DFT results

With r2SCAN, we obtain for Sr3C4Te (Immm) a theoretical density of 3.85 g cm⁻³, an E_compound − E_competing phases of 48 meV/atom and an energy of cohesion of 5.34 eV per atom. With r2SCAN, we obtain for CdPd11Ni4Se2 (P4/mmm) a theoretical density of 10.30 g cm⁻³, an E_compound − E_competing phases of 51 meV/atom, an energy of cohesion of 4.01 eV per atom and a DOS(EF) of 0.64 per eV per atom. Calculations on TiMgLuH7 (P4mm) with r2SCAN+rVV10 yield a theoretical density of 5.24 g cm⁻³, an E_compound − E_competing phases of 141 meV/atom, an energy of cohesion of 3.16 eV per atom and a DOS(EF) of 0.12 per eV per atom. Calculations on CaNaP (P-62m) with r2SCAN yield a theoretical density of 2.30 g cm⁻³ and an energy of cohesion of 3.15 eV per atom. Measurements on CuO (C2/c) find a density of 6.4 g/cm³ (293 to 298 K). Measurements on CuO (monoclinic, C2/c) find a cohesive energy of 3.8272 eV per atom (0 K). With r2SCAN, we obtain for cupric oxide (P42/mmc) a theoretical density of 6.14 g cm⁻³ and an energy of cohesion of 4.13 eV per atom. With r2SCAN, we obtain for YHfGe2N5 (C2/m) a theoretical density of 6.00 g cm⁻³, an E_compound − E_competing phases of 79 meV/atom and an energy of cohesion of 5.62 eV per atom. With r2SCAN, we obtain for Ti3MoFe8 (R3m) a theoretical density of 7.20 g cm⁻³, an E_compound − E_competing phases of 57 meV/atom, an energy of cohesion of 4.86 eV per atom and a DOS(EF) of 0.61 per eV per atom. With r2SCAN, we obtain for SnCoTh (P4/nmm) a theoretical density of 9.70 g cm⁻³, an E_compound − E_competing phases of -13 meV/atom, an energy of cohesion of 5.09 eV per atom and a DOS(EF) of 0.45 per eV per atom. With r2SCAN, we obtain for MgB4N4 (P-3m1) a theoretical density of 3.43 g cm⁻³, an E_compound − E_competing phases of 331 meV/atom and an energy of cohesion of 5.97 eV per atom. Calculations on AgAsSe3 (Cmce) with r2SCAN+rVV10 yield a theoretical density of 5.29 g cm⁻³, an E_compound − E_competing phases of 44 meV/atom and an energy of cohesion of 2.94 eV per atom. Experimentally, ZnTi1.5O4 (alloy, spinel, Fd-3m) has a density of 4.52 g/cm³ (X-ray density). With r2SCAN, we obtain for Ti3Zn2O8 (P63mc) a theoretical density of 4.72 g cm⁻³, an E_compound − E_competing phases of 42 meV/atom and an energy of cohesion of 5.84 eV per atom. With r2SCAN, we obtain for Co2Am (I41/amd) a theoretical density of 11.20 g cm⁻³, an E_compound − E_competing phases of 153 meV/atom, an energy of cohesion of 3.77 eV per atom and a DOS(EF) of 1.23 per eV per atom. With r2SCAN, we obtain for CaSc2Ni (Pmc21) a theoretical density of 3.14 g cm⁻³, an E_compound − E_competing phases of 70 meV/atom, an energy of cohesion of 3.88 eV per atom and a DOS(EF) of 0.81 per eV per atom. Calculations on MnGa2Si3 (P2) with r2SCAN yield a theoretical density of 4.96 g cm⁻³, an E_compound − E_competing phases of 140 meV/atom, an energy of cohesion of 3.80 eV per atom and a DOS(EF) of 0.21 per eV per atom. Calculations on HgCuPCl (C2/m) with r2SCAN+rVV10 yield a theoretical density of 6.20 g cm⁻³, an E_compound − E_competing phases of 131 meV/atom, an energy of cohesion of 2.74 eV per atom and a DOS(EF) of 0.15 per eV per atom. Calculations on NiRbO2 (P-1) with r2SCAN yield a theoretical density of 4.52 g cm⁻³, an E_compound − E_competing phases of 42 meV/atom and an energy of cohesion of 4.06 eV per atom. With r2SCAN, we obtain for Cu3Ni2Fe3 (P2/m) a theoretical density of 8.66 g cm⁻³, an E_compound − E_competing phases of 51 meV/atom, an energy of cohesion of 4.38 eV per atom and a DOS(EF) of 0.47 per eV per atom. Calculations on Bi5Ga3 (P-3m1) with r2SCAN+rVV10 yield a theoretical density of 8.03 g cm⁻³, an E_compound − E_competing phases of 10 meV/atom, an energy of cohesion of 2.72 eV per atom and a DOS(EF) of 0.13 per eV per atom. Calculations on PdHf2O5 (C2) with r2SCAN yield a theoretical density of 9.55 g cm⁻³, an E_compound − E_competing phases of 62 meV/atom, an energy of cohesion of 6.81 eV per atom and a DOS(EF) of 0.07 per eV per atom. Calculations on MoSb (Pnma) with r2SCAN+rVV10 yield a theoretical density of 9.30 g cm⁻³, an energy of cohesion of 4.27 eV per atom and a DOS(EF) of 0.504 per eV per atom. Calculations on CaTaWC (Cmcm) with r2SCAN yield a theoretical density of 8.78 g cm⁻³, an E_compound − E_competing phases of 76 meV/atom, an energy of cohesion of 6.68 eV per atom and a DOS(EF) of 0.38 per eV per atom. As measured, MgS (Fm-3m) has a density of 2.68 g/cm³ (pycnometry) and a cohesive energy of 739 kJ/mol, or 3.83 eV per atom (heats of formation). With r2SCAN, we obtain for NiAs-type magnesium sulfide a theoretical density of 2.65 g cm⁻³, an E_compound − E_competing phases of 32 meV/atom and an energy of cohesion of 3.98 eV per atom. With r2SCAN+U, we obtain for RuTi2O6 (Cmmm) a theoretical density of 5.14 g cm⁻³, an E_compound − E_competing phases of 31 meV/atom and a DOS(EF) of 0.19 per eV per atom. Calculations on GaC3N5 (P1) with r2SCAN+rVV10 yield a theoretical density of 2.03 g cm⁻³, an E_compound − E_competing phases of 146 meV/atom, an energy of cohesion of 5.60 eV per atom and a DOS(EF) of 0.00 per eV per atom.